{"formula": "C2NbZr2", "sg": "C2/m", "xc": "r²SCAN", "nearest-neighbour Nb–C distance [angstrom]": 2.14, "nearest-neighbour Zr–C distance [angstrom]": 2.23}
{"formula": "NpPuO6", "sg": "P-1", "xc": "r2SCAN+rVV10", "nearest-neighbour Pu–O distance [angstrom]": 1.79, "nearest-neighbour Np–O distance [angstrom]": 1.82}
{"formula": "TiRu6Si5", "sg": "Cmmm", "xc": "r²SCAN", "nearest-neighbour Ru–Si distance [angstrom]": 2.50, "nearest-neighbour Ti–Ru distance [angstrom]": 2.57}
{"formula": "BiF7Pt", "sg": "P21/c", "xc": "r²SCAN", "nearest-neighbour Pt–F distance [angstrom]": 1.93, "nearest-neighbour Bi–F distance [angstrom]": 2.21}
{"formula": "Ba2CaSn6", "sg": "P-3m1", "xc": "r²SCAN", "first-neighbor distance r(Sn–Sn) [angstrom]": 3.04, "nearest-neighbour Ca–Sn distance [angstrom]": 3.25, "nearest-neighbour Ba–Sn distance [angstrom]": 3.67}
{"formula": "AgZn2In", "sg": "Cm", "xc": "r²SCAN", "first-neighbor distance r(Zn–Zn) [angstrom]": 2.69, "nearest-neighbour Ag–Zn distance [angstrom]": 2.70, "nearest-neighbour Zn–In distance [angstrom]": 2.73}
{"formula": "B2Nb2Ni", "sg": "Cmmm", "xc": "r²SCAN", "first-neighbor distance r(B–B) [angstrom]": 1.80, "nearest-neighbour Ni–B distance [angstrom]": 2.31, "nearest-neighbour Nb–B distance [angstrom]": 2.39}
{"formula": "BaNpO6Pd", "sg": "P-31c", "xc": "r²SCAN", "nearest-neighbour Pd–O distance [angstrom]": 2.01, "nearest-neighbour Np–O distance [angstrom]": 2.07, "nearest-neighbour Ba–O distance [angstrom]": 2.68}
{"formula": "Ca2Pd", "sg": "P-62m", "xc": "r²SCAN", "nearest-neighbour Ca–Pd distance [angstrom]": 3.00}
{"formula": "GeIn2Y5", "sg": "I4/mcm", "xc": "r²SCAN", "first-neighbor distance r(In–In) [angstrom]": 2.93, "nearest-neighbour Y–In distance [angstrom]": 3.12, "nearest-neighbour Y–Ge distance [angstrom]": 3.27}
{"formula": "Ca2InZn", "sg": "P4/mmm", "xc": "r²SCAN", "nearest-neighbour Ca–In distance [angstrom]": 3.26, "nearest-neighbour Ca–Zn distance [angstrom]": 3.26}
{"formula": "C4NiY2", "sg": "Ibam", "xc": "r²SCAN", "first-neighbor distance r(C–C) [angstrom]": 1.34, "nearest-neighbour Ni–C distance [angstrom]": 1.97, "nearest-neighbour Y–C distance [angstrom]": 2.39}
{"formula": "HfNiO6Tl2", "sg": "R3", "xc": "r2SCAN+U", "nearest-neighbour Hf–O distance [angstrom]": 2.05, "nearest-neighbour Ni–O distance [angstrom]": 2.08, "nearest-neighbour Tl–O distance [angstrom]": 2.17}
{"formula": "CuZn6Al2", "sg": "C2/m", "xc": "r²SCAN", "nearest-neighbour Cu–Zn distance [angstrom]": 2.52, "first-neighbor distance r(Zn–Zn) [angstrom]": 2.53, "nearest-neighbour Cu–Al distance [angstrom]": 2.55}
{"formula": "Cs2NpO10S2", "sg": "P21/c", "xc": "r²SCAN", "nearest-neighbour S–O distance [angstrom]": 1.45, "nearest-neighbour Np–O distance [angstrom]": 1.76, "nearest-neighbour Cs–O distance [angstrom]": 3.07}
{"formula": "Ag2Mg3Pd", "sg": "P4/mmm", "xc": "r²SCAN", "nearest-neighbour Mg–Pd distance [angstrom]": 2.74, "nearest-neighbour Mg–Ag distance [angstrom]": 2.86}
{"formula": "CO2", "sg": "P42/mnm", "xc": "r2SCAN+rVV10", "nearest-neighbour C–O distance [angstrom]": 1.16}
{"formula": "CrTa2O6", "sg": "P-1", "xc": "r2SCAN+U", "nearest-neighbour Ta–O distance [angstrom]": 1.95, "nearest-neighbour Cr–O distance [angstrom]": 2.04}
{"formula": "Al4Cu3NiY2", "sg": "P-4m2", "xc": "r²SCAN", "nearest-neighbour Cu–Al distance [angstrom]": 2.39, "nearest-neighbour Ni–Al distance [angstrom]": 2.39, "nearest-neighbour Y–Cu distance [angstrom]": 3.15}
{"formula": "Al3MgNi2", "sg": "P4/mmm", "xc": "r²SCAN", "nearest-neighbour Ni–Al distance [angstrom]": 2.47, "first-neighbor distance r(Mg–Mg) [angstrom]": 2.85}
{"formula": "PbCu2(AsO4)(OH)3·2H2O", "sg": "P21/c", "xc": "r2SCAN+rVV10", "nearest-neighbour H–O distance [angstrom]": 0.97, "nearest-neighbour As–O distance [angstrom]": 1.68, "nearest-neighbour Cu–O distance [angstrom]": 1.90, "nearest-neighbour Pb–O distance [angstrom]": 2.35}
{"formula": "FeNi3", "sg": "Pnma", "xc": "r²SCAN", "nearest-neighbour Fe–Ni distance [angstrom]": 2.42, "first-neighbor distance r(Ni–Ni) [angstrom]": 2.46}
{"formula": "CaPdAs", "sg": "I41md", "xc": "r²SCAN", "nearest-neighbour Pd–As distance [angstrom]": 2.44, "nearest-neighbour Ca–As distance [angstrom]": 3.16}
{"formula": "MnRh9Ti2", "sg": "P4/mmm", "xc": "r²SCAN", "nearest-neighbour Mn–Rh distance [angstrom]": 2.69, "first-neighbor distance r(Rh–Rh) [angstrom]": 2.69, "nearest-neighbour Ti–Rh distance [angstrom]": 2.70}
{"formula": "Ga3GeY2", "sg": "Pmm2", "xc": "r²SCAN", "first-neighbor distance r(Ga–Ga) [angstrom]": 2.38, "nearest-neighbour Ga–Ge distance [angstrom]": 2.41, "nearest-neighbour Y–Ga distance [angstrom]": 3.14, "nearest-neighbour Y–Ge distance [angstrom]": 3.15}
{"formula": "IrRh6Zn", "sg": "C2/m", "xc": "r²SCAN", "nearest-neighbour Rh–Zn distance [angstrom]": 2.65, "nearest-neighbour Rh–Ir distance [angstrom]": 2.67, "first-neighbor distance r(Rh–Rh) [angstrom]": 2.67}
{"formula": "Ca2MgIn6", "sg": "P6/mmm", "xc": "r²SCAN", "first-neighbor distance r(In–In) [angstrom]": 2.88, "nearest-neighbour Mg–In distance [angstrom]": 3.38, "nearest-neighbour Ca–In distance [angstrom]": 3.42}
{"formula": "CuLaNi", "sg": "Pmma", "xc": "r²SCAN", "first-neighbor distance r(Ni–Ni) [angstrom]": 2.37, "nearest-neighbour Ni–Cu distance [angstrom]": 2.42, "nearest-neighbour La–Ni distance [angstrom]": 3.02}
{"formula": "HfMg2Pd2", "sg": "Cmmm", "xc": "r²SCAN", "nearest-neighbour Hf–Pd distance [angstrom]": 2.79, "nearest-neighbour Mg–Pd distance [angstrom]": 2.83}
{"formula": "CuGa2ITe3", "sg": "Cm", "xc": "r2SCAN+rVV10", "nearest-neighbour Cu–Te distance [angstrom]": 2.54, "nearest-neighbour Ga–I distance [angstrom]": 2.59, "nearest-neighbour Ga–Te distance [angstrom]": 2.62}
{"formula": "K2O7PaV2", "sg": "C2/m", "xc": "r2SCAN+U", "nearest-neighbour V–O distance [angstrom]": 1.79, "nearest-neighbour Pa–O distance [angstrom]": 2.14, "nearest-neighbour K–O distance [angstrom]": 2.90}
{"formula": "Cs3Pr2ScSe6", "sg": "C2/m", "xc": "r2SCAN+rVV10", "nearest-neighbour Sc–Se distance [angstrom]": 2.78, "nearest-neighbour Pr–Se distance [angstrom]": 2.98, "nearest-neighbour Cs–Se distance [angstrom]": 3.53}